First-principles data

According to DFT (PBEsol), bismuth antimonate (BiSbO4) in Cm, #8 has a lowest optical phonon at the zone centre (negative if imaginary) of 96.79 cm⁻¹, a mean electronic relative permittivity of 5.015 and a long-wavelength refractive index (mean over directions) of 2.239. According to SevenNet-0 (machine-learned potential), CaPtGe in Imm2 (at 3 GPa) has a lowest optical phonon at the zone centre (negative if imaginary) of 62.43 cm⁻¹. According to optB88-vdW, Zn3Al in C2/m, #12 has a lowest optical phonon at the zone centre (negative if imaginary) of 88.52 cm⁻¹. At the hybrid DFT (HSE06) level, ZrAuAl in P63/mmc, #194 (uniaxial strain ε = +3% along [11-20]) shows a lowest optical phonon at the zone centre (negative if imaginary) of -97.12 cm⁻¹. At the DFT (PBEsol) level, Mo2AlRh in I4/mmm, #139 shows a lowest optical phonon at the zone centre (negative if imaginary) of 148.0 cm⁻¹. At the PET-OMat-S (machine-learned potential) level, hexagonal trinickel nitride shows a lowest optical phonon at the zone centre (negative if imaginary) of 148.7 cm⁻¹. According to PET-OMat-S+D3(BJ) (machine-learned potential), divanadium pentoxide (V2O5) in P-1, #2 (uniaxial strain ε = -1% along [100]) has a lowest optical phonon at the zone centre (negative if imaginary) of 74.95 cm⁻¹. At the PET-OMat-S (machine-learned potential) level, Sn4AsI5 in C2/m shows a lowest optical phonon at the zone centre (negative if imaginary) of -34.35 cm⁻¹. According to hybrid DFT (HSE06), PbGe2S2Se in Cmc21, #36 has a lowest optical phonon at the zone centre (negative if imaginary) of 33.00 cm⁻¹. At the hybrid DFT (HSE06) level, NiIr3 in Pm-3m, #221 (remark: doubtful) shows a lowest optical phonon at the zone centre (negative if imaginary) of 127.3 cm⁻¹. At the DFT (PBEsol) level, La2Rh in R-3m, #166 (-1.6% isotropic strain within the (0001) plane) shows a lowest optical phonon at the zone centre (negative if imaginary) of 67.55 cm⁻¹. According to DFT (PBEsol), C15 TaCo2 in Fd-3m, #227 has a lowest optical phonon at the zone centre (negative if imaginary) of -66.61 cm⁻¹. At the DFT (r2SCAN) level, Ti4TaCo3 in P4/mmm, #123 (under uniaxial strain of +1.6% in the [110] direction, other dimensions fixed) shows a lowest optical phonon at the zone centre (negative if imaginary) of 66.17 cm⁻¹. According to DFT-LDA, elemental sulfur (S) in P3221, #154 (remark: doubtful: it relaxed to a cell whose proportions differ from the given one's by over 8%) has a lowest optical phonon at the zone centre (negative if imaginary) of 23.22 cm⁻¹. At the DFT (PBEsol) level, CaAgCuSi2 in I-4m2 (at 3 GPa) shows a lowest optical phonon at the zone centre (negative if imaginary) of 113.2 cm⁻¹. At the r2SCAN+D3(BJ) level, MgSnBr6 in R-3 (-1.5% biaxial strain in the (0001) plane) shows a lowest optical phonon at the zone centre (negative if imaginary) of 56.45 cm⁻¹, a mean electronic relative permittivity of 4.574 and a long-wavelength refractive index (mean over directions) of 2.139. At the CHGNet 0.3.0+D3(BJ) (machine-learned potential) level, MgBe5S2Te4 in P3m1 shows a lowest optical phonon at the zone centre (negative if imaginary) of 13.97 cm⁻¹. At the DFT (PBEsol) level, Mg3Ga2O6 in R3m, #160 (-0.8% isotropic strain within the (0001) plane) shows a lowest optical phonon at the zone centre (negative if imaginary) of 61.06 cm⁻¹, a mean electronic relative permittivity of 3.626, a long-wavelength refractive index (mean over directions) of 1.904 and a birefringence (extraordinary less ordinary index) of -0.054. At the HSE06+D3 level, HfS3 in P21/m (+4.5% uniaxial strain along [010], other dimensions held) shows a lowest optical phonon at the zone centre (negative if imaginary) of 67.84 cm⁻¹. According to DFT (r2SCAN), In3N2P in P3m1 (+3% uniaxial strain along [11-20]) has a lowest optical phonon at the zone centre (negative if imaginary) of 36.51 cm⁻¹. At the WC level, Hf2N2S in I4/mmm, #139 shows a lowest optical phonon at the zone centre (negative if imaginary) of -32.50 cm⁻¹. According to DFT (r2SCAN), La3Bi2S in Immm, #71 has a lowest optical phonon at the zone centre (negative if imaginary) of 53.87 cm⁻¹. According to N12, Sn6STe5 in P-3m1, #164 (-4.5% isotropic strain within the (10-10) plane) has a lowest optical phonon at the zone centre (negative if imaginary) of -57.55 cm⁻¹. At the DFT (PBEsol) level, In4Al3P4Sb3 in R3m, #160 shows a lowest optical phonon at the zone centre (negative if imaginary) of 25.22 cm⁻¹, a mean lattice thermal conductivity at 300 K of 9.440 W/(m K), a lattice thermal conductivity across the c axis at 300 K of 11.54 W/(m K) and a mean lattice thermal conductivity at 300 K with a single isotope of each element of 9.493 W/(m K).